## B2NiRh5Zn2 (P4/mbm, #127)
r2SCAN results
Vzz at the Ni nucleus: 1.46 ×10²¹ V/m²
asymmetry parameter η of the Ni EFG tensor: 0.00
Ni quadrupolar coupling constant CQ (absolute value): 5.74 MHz
highest pure quadrupole resonance frequency of nickel: 2.87 MHz
Vzz at the Zn nucleus: -1.32 ×10²¹ V/m²
asymmetry parameter η of the Zn EFG tensor: 0.31

## LuO3Rh perovskite
r2SCAN results
Vzz at the Lu nucleus: -21.8 ×10²¹ V/m²
asymmetry parameter η of the Lu EFG tensor: 0.59
Lu quadrupolar coupling constant CQ (absolute value): 1841 MHz
highest pure quadrupole resonance frequency of lutetium: 380 MHz
Vzz at the Rh nucleus: 2.79 ×10²¹ V/m²
asymmetry parameter η of the Rh EFG tensor: 0.73

## Nb2WZn (P4/mmm, #123)
r2SCAN results
Vzz at the Zn nucleus: -0.72 ×10²¹ V/m²
asymmetry parameter η of the Zn EFG tensor: 0.00
Zn quadrupolar coupling constant CQ (absolute value): 2.12 MHz
highest pure quadrupole resonance frequency of zinc: 0.635 MHz

## LaRh2Si2 (I4/mmm)
r2SCAN results
Vzz at the La nucleus: -6.47 ×10²¹ V/m²
asymmetry parameter η of the La EFG tensor: 0.00
La quadrupolar coupling constant CQ (absolute value): 32.3 MHz
highest pure quadrupole resonance frequency of lanthanum: 6.91 MHz
Vzz at the Rh nucleus: -3.41 ×10²¹ V/m²
asymmetry parameter η of the Rh EFG tensor: 0.00